Task: estimate the r2SCAN result for a Si dangling bond (backed by two Si and one Ge, a centre of the Pb family) with added F near the interface of SiO2 on Si0.5Ge0.5(001) strained to Si (0.9 Å into the Si0.5Ge0.5 from interface 1) (remark: one site in one model; the site was built around H, so may be tight; a lower structure may be missing; not checked against measurements).
Answer: passivation reaction energy Er (products minus reactants) using F2 molecules as the reference, with the Fermi level halfway between the Si0.5Ge0.5 band edges -4.78 eV and passivation energy ΔE_pass with HF as precursor and 1/2 H2 as by-product (negative = exothermic), EF at midgap of Si0.5Ge0.5 -1.97 eV

Task: estimate the HSE06 result for the F-decorated V_N near the interface between Al2O3 and GaN(0001) (0.9 Å deep in GaN, interface 2, N-face (000-1) GaN/Al2O3) (remark: one site in one model; not checked against measurements).
Answer: passivation reaction energy Er (products minus reactants) using F2 molecules as the reference, with the Fermi level halfway between the GaN band edges -4.58 eV and passivation energy ΔE_pass with HF as precursor and 1/2 H2 as by-product (negative = exothermic), EF at midgap of GaN -1.68 eV

Task: estimate the r2SCAN result for a V_As–2F complex near the Al2O3/Ga-terminated GaAs(001) interface (1.7 Å into the GaAs from interface 1, its upper cation-terminated (001) face against Al2O3) (remark: one site in one model; the defect moves or rebonds away from this site; includes a wider rearrangement of the stack; a lower state of another sort isn't counted; not checked against measurements).
Answer: passivation reaction energy Er (products minus reactants) using F2 molecules as the reference, with the Fermi level halfway between the GaAs band edges -8.35 eV and passivation reaction energy (negative if exothermic) from 2 HF, releasing H2 (Fermi level at mid-gap of GaAs) -2.71 eV

Q: What does HISS give for an interfacial N dangling bond backed by two Ga and one Al, with F added, in Si3N4 on the polar faces of Al0.25Ga0.75N (1.1 Å deep in Al0.25Ga0.75N, interface 2, N-face (000-1) Al0.25Ga0.75N/Si3N4) (remark: one site in one model; the site was built around H, so may be tight; a lower structure may be missing; the passivant doesn't stay bonded at the defect; the defect moves or rebonds away from this site; its depth differs with its charge; not checked against measurements)?
A: The passivation reaction energy Er (products minus reactants) using F2 molecules as the reference, with the Fermi level halfway between the Al0.25Ga0.75N band edges is -2.35 eV and the passivation energy ΔE_pass with HF as precursor and 1/2 H2 as by-product (negative = exothermic), EF at midgap of Al0.25Ga0.75N is 0.69 eV.

Task: estimate the HISS result for an O vacancy with added 2 F near the interface of nitrided SiO2 on the polar faces of 4H-SiC (depth 0.9 Å in the nitrided amorphous SiO2 from interface 1 with the Si-face (0001) 4H-SiC) (remark: one site in one model; not checked against measurements).
Answer: passivation reaction energy referenced to F2 molecules, with the Fermi level at midgap of 4H-SiC (negative = exothermic) -9.83 eV and passivation reaction energy (negative if exothermic) from 2 HF, releasing H2 (Fermi level at mid-gap of 4H-SiC) -3.75 eV

Task: estimate the HSE06 result for F-decorated O vacancy near the interface of amorphous ZrO2 on amorphous Al2O3 (a-Al2O3 side of interface 1, d = 0.9 Å) (remark: one site in one model; includes a wider rearrangement of the stack; a lower structure may be missing; not checked against measurements).
Answer: reaction energy for defect passivation using F2 molecules as source or sink of atoms, Fermi level at the middle of the amorphous ZrO2 band gap (exothermic negative) -4.20 eV and ΔE of the reaction defect + HF → passivated defect + 1/2 H2 at EF = midgap of amorphous ZrO2 (ΔE < 0 exothermic) -1.30 eV

Task: estimate the HISS result for a V_O–2F complex near the Al2O3/cation-terminated In0.5Ga0.5As(001) interface (0.1 Å into the In0.5Ga0.5As from interface 1, its upper cation-terminated (001) face against Al2O3) (remark: one site in one model; a nearby site is lower; a lower state of another sort isn't counted; not checked against measurements).
Answer: passivation reaction energy Er (products minus reactants) using F2 molecules as the reference, with the Fermi level halfway between the In0.5Ga0.5As band edges -7.97 eV and passivation reaction energy (negative if exothermic) from 2 HF, releasing H2 (Fermi level at mid-gap of In0.5Ga0.5As) -1.89 eV

Task: estimate the HISS result for a V_N–F complex near the Si3N4/polar GaN interface (3.4 Å inside the a-Si3N4 layer, measured from interface 1 with the Ga-face (0001) of GaN) (remark: one site in one model; not checked against measurements).
Answer: passivation reaction energy Er (products minus reactants) using F2 molecules as the reference, with the Fermi level halfway between the GaN band edges -4.91 eV and passivation energy ΔE_pass with HF as precursor and 1/2 H2 as by-product (negative = exothermic), EF at midgap of GaN -1.87 eV

Task: estimate the HISS result for an O vacancy with added 2 F near the interface of Al2O3 on Ge(001) (0.4 Å into the amorphous Al2O3 from interface 1, the upper (001) face of Ge against Al2O3) (remark: one site in one model; not checked against measurements).
Answer: ΔE_rxn for passivation (ref. molecular F2, EF at Ge midgap, neg. = exothermic) -7.53 eV and passivation reaction energy (negative if exothermic) from 2 HF, releasing H2 (Fermi level at mid-gap of Ge) -1.45 eV